DFT results

Crystal	System	Functional	Remark	Stable defect charge at EF − EV = 0, with EV that of a-Si3N4 [e]	Stable charge state at the CBM of amorphous Si3N4 [e]
La on Si's site near the interface of SiO2 on Si3N4	1.8 Å into the amorphous SiO2 from interface 2, at a site bonded to 1 N + 3 O	HISS	one site in one model; shallow levels aren't counted	0.00	-1